Simulation summary

crystal & space group & system & functional & remark & result \\
\hline
ZrZnK₂Se₃S & Cm & - & r²SCAN & - & electronic contribution to the dielectric constant from r2SCAN 6.14 \\
Sc₂O₂S (scandium oxysulfide) & P6₃/mmc & Cr dopant on a Sc site & the study of a defect (r²SCAN, against HSE06's band edges) & - & defect formation energy E_f (EF at midgap, most favorable chemical potentials) 1.27 eV \\
2H-strontium nickelate & - & - & r²SCAN+rVV10 & - & enthalpy of formation -2.00 eV/atom \\
Ru2Al3 & I4/mmm & - & r²SCAN & - & magnetic moment per atom 0.00 μB per atom \\
Be₃W₂Si & Cmcm & - & r²SCAN & - & bulk elastic modulus 238 GPa \\
V₃GdO₆ & Pnma & - & r²SCAN & the magnetic order is undecided & maximum local magnetic moment 6.84 Bohr magnetons; saturation magnetisation μ_0M_s 0.00 T; energy gain of the FM state over the most stable alternative spin configuration -19 meV per magnetic atom \\
Ga₅As₇O₂₅ & P3 & - & r²SCAN & - & V/N 13.1 Å³ per atom \\
As₁₅Te₂S₁₆Br₁₅ & P1 & (1 0 1)-oriented surface & r²SCAN+rVV10 & may be polar & E_surf 0.18 J/m² \\